Simulation summary

PET-OMAD-S (machine-learned potential) run on ZrAuGa (No. 216) finished: G_Hill = 53.58 GPa, Hill Young's modulus EH = 142.2 GPa, elastic stiffness c11 = 188.5 GPa, elastic stiffness c12 = 111.1 GPa, elastic stiffness c44 = 66.62 GPa, VRH Poisson's ratio = 0.327
DFT-PBEsol run on BeHg2STe2 (No. 186) finished: G_Hill = 15.59 GPa, Hill Young's modulus EH = 42.39 GPa, elastic stiffness c11 = 66.41 GPa, elastic stiffness c12 = 36.54 GPa, elastic stiffness c13 = 36.18 GPa, elastic stiffness c33 = 113.3 GPa
PET-OMat-S (machine-learned potential) run on Fe8Co2SnSi (No. 139) finished: G_Hill = 74.35 GPa, Hill Young's modulus EH = 192.1 GPa, elastic stiffness c11 = 263.8 GPa, elastic stiffness c12 = 64.49 GPa, elastic stiffness c13 = 122.5 GPa, elastic stiffness c33 = 240.4 GPa
MACE-MPA-0 (machine-learned potential) run on Ba2Sc2Ag2SeS5 (No. 8) finished: G_Hill = 25.55 GPa, Hill Young's modulus EH = 66.15 GPa, VRH Poisson's ratio = 0.294, longitudinal wave velocity of the polycrystalline aggregate = 4.312 km/s, isotropic aggregate VS = 2.328 km/s, Debye temperature from elastic wave velocities = 268.0 K
SevenNet-l3i5 (machine-learned potential) run on YNi3Zn2 (No. 191) finished: G_Hill = 57.35 GPa, Hill Young's modulus EH = 150.5 GPa, elastic stiffness c11 = 200.2 GPa, elastic stiffness c12 = 93.12 GPa, elastic stiffness c13 = 93.13 GPa, elastic stiffness c33 = 244.2 GPa
PET-OMAD-S (machine-learned potential) run on RuGe (No. 221) finished: G_Hill = 85.26 GPa, Hill Young's modulus EH = 226.3 GPa, elastic stiffness c11 = 379.9 GPa, elastic stiffness c12 = 137.6 GPa, elastic stiffness c44 = 67.18 GPa, max. Γ phonon freq. (computed cell) = 242.3 1/cm
PET-OMAD-S (machine-learned potential) run on antiperovskite Y3InC finished: G_Hill = 61.95 GPa, Hill Young's modulus EH = 147.2 GPa, elastic stiffness c11 = 166.5 GPa, elastic stiffness c12 = 34.87 GPa, elastic stiffness c44 = 59.51 GPa, VRH Poisson's ratio = 0.188
PET-OMat-S (machine-learned potential) run on FeAlH6 (No. 148) finished: G_Hill = 42.12 GPa, Hill Young's modulus EH = 91.65 GPa, elastic stiffness c11 = 73.61 GPa, elastic stiffness c12 = 8.03 GPa, elastic stiffness c13 = 14.15 GPa, elastic stiffness c33 = 126.2 GPa
PET-MAD-S 1.6 (machine-learned potential) run on CuAlBr4 (No. 82) finished: G_Hill = 7.95 GPa, Hill Young's modulus EH = 19.41 GPa, elastic stiffness c11 = 17.59 GPa, elastic stiffness c12 = 4.23 GPa, elastic stiffness c13 = 10.96 GPa, elastic stiffness c33 = 23.25 GPa
PET-OMat-S+D3(BJ) (machine-learned potential) run on Te4Bi3AsSe2 (Cm) finished: G_Hill = 19.95 GPa, Hill Young's modulus EH = 50.15 GPa, VRH Poisson's ratio = 0.257
PET-OMat-S (machine-learned potential) run on MnTiNbAu (P4mm) finished: G_Hill = 51.43 GPa, Hill Young's modulus EH = 136.9 GPa, elastic stiffness c11 = 178.3 GPa, elastic stiffness c12 = 122.0 GPa, elastic stiffness c13 = 103.7 GPa, elastic stiffness c33 = 195.6 GPa
MACE-MPA-0 (machine-learned potential) run on PtPbAsO6 (No. 149) finished: G_Hill = 41.94 GPa, Hill Young's modulus EH = 105.6 GPa, elastic stiffness c11 = 197.6 GPa, elastic stiffness c12 = 81.19 GPa, elastic stiffness c13 = 31.43 GPa, elastic stiffness c33 = 74.04 GPa
SevenNet-0 (machine-learned potential) run on Hf2Ti3VIn2C2 (No. 69) finished: G_Hill = 49.27 GPa, Hill Young's modulus EH = 133.6 GPa, max. Γ phonon freq. (computed cell) = 630.8 1/cm, VRH Poisson's ratio = 0.356, longitudinal wave velocity of the polycrystalline aggregate = 5.126 km/s, isotropic aggregate VS = 2.426 km/s
SevenNet-0 (machine-learned potential) run on InGaSe2 (No. 2) finished: G_Hill = 7.29 GPa, Hill Young's modulus EH = 18.59 GPa, max. Γ phonon freq. (computed cell) = 258.2 1/cm, VRH Poisson's ratio = 0.274, longitudinal wave velocity of the polycrystalline aggregate = 2.194 km/s, isotropic aggregate VS = 1.224 km/s
PET-MAD-S 1.6 (machine-learned potential) run on BaAgZnGa2 (No. 119) finished: G_Hill = 24.75 GPa, Hill Young's modulus EH = 64.22 GPa, elastic stiffness c11 = 95.50 GPa, elastic stiffness c12 = 20.56 GPa, elastic stiffness c13 = 43.62 GPa, elastic stiffness c33 = 68.50 GPa
PET-OMat-S (machine-learned potential) run on LaZr2Ga2 (I4/mmm) finished: G_Hill = 25.52 GPa, Hill Young's modulus EH = 68.34 GPa, elastic stiffness c11 = 90.81 GPa, elastic stiffness c12 = 53.14 GPa, elastic stiffness c13 = 57.68 GPa, elastic stiffness c33 = 127.8 GPa
PET-OMat-S (machine-learned potential) run on NbV3Pd8 (No. 12) finished: G_Hill = 73.25 GPa, Hill Young's modulus EH = 193.9 GPa, VRH Poisson's ratio = 0.323, longitudinal wave velocity of the polycrystalline aggregate = 5.236 km/s, isotropic aggregate VS = 2.676 km/s, Debye temperature from elastic wave velocities = 363.2 K
DFT-PBEsol run on In4AlAsBi4 (No. 160) finished: G_Hill = 15.40 GPa, Hill Young's modulus EH = 40.88 GPa, elastic stiffness c11 = 61.71 GPa, elastic stiffness c12 = 30.69 GPa, elastic stiffness c13 = 25.78 GPa, elastic stiffness c33 = 67.42 GPa
DFT-PBEsol run on MgHgSi2P4 (No. 82) finished: G_Hill = 37.21 GPa, Hill Young's modulus EH = 96.78 GPa, elastic stiffness c11 = 119.9 GPa, elastic stiffness c12 = 61.94 GPa, elastic stiffness c13 = 65.84 GPa
MACE-MPA-0 (machine-learned potential) run on CuHgInTe2S (P1) finished: G_Hill = 15.11 GPa, Hill Young's modulus EH = 40.10 GPa, max. Γ phonon freq. (computed cell) = 270.7 1/cm, mixing enthalpy with respect to Cm CuHgInTe3 and Cm CuHgInS3 = 15.93 meV atom⁻¹, VRH Poisson's ratio = 0.327, longitudinal wave velocity of the polycrystalline aggregate = 3.088 km/s
MACE-MPA-0 (machine-learned potential) run on MnPd3O6 (No. 65) finished: G_Hill = 54.03 GPa, Hill Young's modulus EH = 146.1 GPa, max. Γ phonon freq. (computed cell) = 613.2 1/cm, VRH Poisson's ratio = 0.352, longitudinal wave velocity of the polycrystalline aggregate = 5.939 km/s, isotropic aggregate VS = 2.837 km/s
PET-OMAD-S (machine-learned potential) run on HfZrMoN2 (No. 160) finished: G_Hill = 79.58 GPa, Hill Young's modulus EH = 214.2 GPa, elastic stiffness c11 = 387.9 GPa, elastic stiffness c12 = 122.0 GPa, elastic stiffness c13 = 170.3 GPa, elastic stiffness c33 = 387.0 GPa
DFT-PBEsol run on LiAgZnGeTe4 (No. 82) finished: G_Hill = 13.79 GPa, Hill Young's modulus EH = 36.92 GPa, max. Γ phonon freq. (computed cell) = 354.8 1/cm, mixing enthalpy with respect to I-42m Li2ZnGeTe4 and I-42m Ag2ZnGeTe4 = -1.760 meV atom⁻¹, VRH Poisson's ratio = 0.339, longitudinal wave velocity of the polycrystalline aggregate = 3.225 km/s
MACE-MPA-0 (machine-learned potential) run on Ga2Y3N5 (No. 160) finished: G_Hill = 24.61 GPa, Hill Young's modulus EH = 68.17 GPa, elastic stiffness c11 = 143.4 GPa, elastic stiffness c12 = 75.43 GPa, elastic stiffness c13 = 72.15 GPa, elastic stiffness c33 = 165.4 GPa